Simulation summary

## tetragonal C1 N1 Ta1 Zr1 (space group P4/mmm)
WC results
DOS within ~0.2 eV of E<sub>F</sub>: 0.331 states/eV per atom
average electron speed at the Fermi level: 8.682 10⁵ m/s

## rhombohedral Hg1 Se1 Sn1 Te1 (space group R3m)
WC results
DOS within ~0.2 eV of E<sub>F</sub>: 0.400 states/eV per atom

## ZrN (space group P63/mmc), -1% biaxial strain in the (0001) plane
LDA results
theoretical band gap E<sub>g</sub>: 0.0 eV
experiment: unstrained ZrN (NaCl type, Fm-3m): band gap 0 eV (a metal, no gap)

## MoReS4 (space group Cm), -1.2% uniaxial strain along [010]
PBE+D3(BJ) results
a-axis length: 12.21 Å
b: 3.081 Å
c-axis lattice parameter: 5.475 Å
ρ: 6.697 g/cm3
average nearest-neighbour interatomic distance: 2.386 Å
distance from sulfur to the closest atom in its first coordination shell: 2.372 Å